Simulation summary

Cd<sub>3</sub>MgS<sub>4</sub> (C2/m) was studied in DFT-HSE06, where its lowest ω<sub>opt</sub>(Γ) (< 0 if imaginary) equals 71.73 1/cm.
Within DFT-r2SCAN, CdCl<sub>6</sub>Na<sub>2</sub>Pb (R3) is found to have a lowest ω<sub>opt</sub>(Γ) (< 0 if imaginary) of 60.48 1/cm, an average high-frequency dielectric constant of 3.203, a directionally averaged long-wavelength refractive index of 1.790 and a n<sub>e</sub> − n<sub>o</sub> of 0.003.
Within PET-OMat-S (machine-learned potential), TaTi2 (Cmmm) is found to have a lowest ω<sub>opt</sub>(Γ) (< 0 if imaginary) of -94.35 1/cm.
beta-BeO was studied in DFT-r2SCAN, where its lowest ω<sub>opt</sub>(Γ) (< 0 if imaginary) equals 188.8 1/cm, its mean κ<sub>lat</sub> (T = 300 K) equals 207.0 W/(m K), its κ<sub>ph</sub>(300 K) perpendicular to the c axis equals 161.5 W/(m K), its c-axis lattice thermal conductivity at 300 K equals 297.8 W/(m K) and its direction-averaged lattice contribution to the thermal conductivity at 300 K with every element isotopically pure equals 209.0 W/(m K). In the lab, BeO (P63mc) shows a thermal conductivity of 272 W/(m K) (300 K, 99.5% BeO). In the lab, BeO (beryllia, P63mc) shows a thermal conductivity of 260 W/(m K) (298 K). In the lab, BeO (bromellite, P63mc) shows a thermal conductivity of 370 W/(m K) (in the basal plane).
BiNb<sub>6</sub>Sn (Pm-3) was studied in DFT-r2SCAN, where its lowest ω<sub>opt</sub>(Γ) (< 0 if imaginary) equals 85.00 1/cm.
Hg<sub>2</sub>Mg<sub>2</sub>S<sub>5</sub>Zn (R3m) (under biaxial strain of -2.25% in the (11-20) plane, other dimensions fixed) was studied in DFT-r2SCAN, where its lowest ω<sub>opt</sub>(Γ) (< 0 if imaginary) equals 11.22 1/cm.
AsIn<sub>4</sub>N<sub>2</sub>P (I-4) (+3% (001) biaxial strain) was studied in DFT-PBEsol, where its lowest ω<sub>opt</sub>(Γ) (< 0 if imaginary) equals 70.20 1/cm.
Within MACE-MPA-0 (machine-learned potential), Nb<sub>2</sub>Ta (C2/m) (+1.5% axial strain in the [100] direction) is found to have a lowest ω<sub>opt</sub>(Γ) (< 0 if imaginary) of 136.3 1/cm.
Within DFT-HSE06, Cl<sub>6</sub>SnZn (R-3) is found to have a lowest ω<sub>opt</sub>(Γ) (< 0 if imaginary) of 53.19 1/cm.
CV2 (P-3m1) (+1% uniaxial strain along [0001]) was studied in GFN1-xTB (tight binding), where its lowest ω<sub>opt</sub>(Γ) (< 0 if imaginary) equals 147.2 1/cm.
Within PET-OMAD-S (machine-learned potential), HgS<sub>2</sub>Zr (R-3m) is found to have a lowest ω<sub>opt</sub>(Γ) (< 0 if imaginary) of 19.58 1/cm.
Mn<sub>2</sub>Pb<sub>2</sub>Y (I4/mmm) was studied in PET-OMat-S (machine-learned potential) (remark: not the ground state), where its lowest ω<sub>opt</sub>(Γ) (< 0 if imaginary) equals 49.35 1/cm.
Within WC, Cs<sub>3</sub>Li<sub>3</sub>P<sub>2</sub> (R-3m) (in the unit cell of Cs<sub>3</sub>Li<sub>3</sub>As<sub>2</sub>) is found to have a lowest ω<sub>opt</sub>(Γ) (< 0 if imaginary) of 36.34 1/cm.
Within r2SCAN+D3(BJ), Al2PAsO8 (Cmmm) is found to have a lowest ω<sub>opt</sub>(Γ) (< 0 if imaginary) of 189.3 1/cm, an average high-frequency dielectric constant of 3.496 and a directionally averaged long-wavelength refractive index of 1.870.
Within PET-OMat-S (machine-learned potential), ZnCo2Ga (Fm-3m) is found to have a lowest ω<sub>opt</sub>(Γ) (< 0 if imaginary) of 198.9 1/cm.
Ag<sub>5</sub>Y (F-43m) was studied in HISS, where its lowest ω<sub>opt</sub>(Γ) (< 0 if imaginary) equals 43.83 1/cm.
AuNi<sub>5</sub> (P4/mmm) was studied in PET-OMat-S (machine-learned potential), where its lowest ω<sub>opt</sub>(Γ) (< 0 if imaginary) equals 74.79 1/cm.
4H-Ag (P63/mmc) (+2% biaxial strain in the (0001) plane, other dimensions held) was studied in optB88-vdW, where its lowest ω<sub>opt</sub>(Γ) (< 0 if imaginary) equals 59.20 1/cm.
Within DFT-PBEsol, AuCdSr<sub>2</sub> (Amm2) is found to have a lowest ω<sub>opt</sub>(Γ) (< 0 if imaginary) of 58.83 1/cm, a λ<sub>ep</sub> of 0.255 and an electronic mean free path at T = 300 K of 10.25 nm.
AsAu<sub>2</sub>Ca<sub>2</sub>P (P3m1) was studied in DFT-PBEsol, where its lowest ω<sub>opt</sub>(Γ) (< 0 if imaginary) equals 25.42 1/cm.
BaN<sub>2</sub>Ti (P4/nmm) was studied in HISS, where its lowest ω<sub>opt</sub>(Γ) (< 0 if imaginary) equals 84.38 1/cm.
Sr2CdSb2 (Cmc21) (+1% uniaxial strain along [001], other dimensions held) was studied in DFT-HSE06, where its lowest ω<sub>opt</sub>(Γ) (< 0 if imaginary) equals 51.87 1/cm.
C<sub>2</sub>SiTi (P3m1) (pressurized to 9 GPa) was studied in DFT-r2SCAN, where its lowest ω<sub>opt</sub>(Γ) (< 0 if imaginary) equals 212.6 1/cm, its mean κ<sub>lat</sub> (T = 300 K) equals 105.4 W/(m K), its κ<sub>ph</sub>(300 K) perpendicular to the c axis equals 123.9 W/(m K), its c-axis lattice thermal conductivity at 300 K equals 68.31 W/(m K) and its direction-averaged lattice contribution to the thermal conductivity at 300 K with every element isotopically pure equals 113.5 W/(m K).
Within PET-OMAD-S+D3(BJ) (machine-learned potential), RbKBaSrBr6 (R3) is found to have a lowest ω<sub>opt</sub>(Γ) (< 0 if imaginary) of 35.94 1/cm.